Computed values

Formula; Symmetry; System; Method; Remark; Carbon-13 contact hyperfine coupling [MHz]; b(¹³C) (where A∥ = a + 2b) [MHz]
3C-SiC; F-43m, no. 216; Mn_Si center, 3C polytype, charge -2, spin 5/2, about Td symmetry, nucleus: C with 4 Si at 1.87 to 1.90 Å, 4.78 Å from the atom with the most spin, mean of 12 alike; r2SCAN on HSE06 geometries; in a test radical the isotropic part was over 25% off the all-electron value; 3.56; 0.28